Computed values

- Q³ α-cristobalite SiO2(101) surface (4.9 SiOH nm⁻²), band of the bend of CH bonded to two C and Ru (the 5th highest in wavenumber of 6 such; 2 modes per cell) at the reacting site before the step O-Ru(C5H5)(CO)2* + H2O → O-Ru(OH)(CO)2* + CpH (earlier: RuCpEt(CO)2 binds at O-H and loses Et as C2H6), A_cell = 1.6 nm²: r²SCAN+rVV10 (remark: such values missed their lab check in r2SCAN+rVV10) harmonic wavenumber (intensity-weighted mean) 949 cm-1, harmonic wavenumber with D in place of H 770 cm-1